{"formula": "ZrNb₂Al₂ intermetallic", "sg": "P4/mbm, no. 127", "xc": "DFT-PBEsol", "density of states within about 0.2 eV of the Fermi level [states/eV per atom]": 0.641, "shear modulus (Hill average) [GPa]": 93.89, "Young's modulus (Hill average) [GPa]": 232.0, "elastic constant C11 [GPa]": 272.0, "elastic constant C12 [GPa]": 65.89, "elastic constant C13 [GPa]": 102.8}